{"compound": "rubidium yttrium cadmium arsenide (RbYCdAs2)", "space_group": "Cmc2_1", "system": "(010)-oriented surface, 7.5-Å-thick slab", "method": "PBE+rVV10L", "ionization potential [eV]": 3.4}
{"compound": "Sc2Sb2Se3STe2", "system": "sheet", "method": "PBE", "remark": "doubtful", "ionization potential [eV]": 6.0}